Computed values

## non-crystalline SiCN hydrogenated to 39 at.% H (cell formula Si₃₆N₂₂C₂₈H₅₄), reaction Si-CH3 + HF → Si-F + CH4 of one molecule with one Si-CH3 bond, at one 1.87 Å bond picked for a low transition state, with the attacked Si bonded to 2 N and 2 C, and the leaving C to 3 H and 1 Si at angles of 110°, 111° and 113° to the bond
transition-state theory on r2SCAN+rVV10 results
remark: not checked against measurements; the glass is a bond-switching model; other bonds change too; no tunnelling or back reaction
log10(A/s⁻¹) at 900 °C (ZPE term included in A): 12.3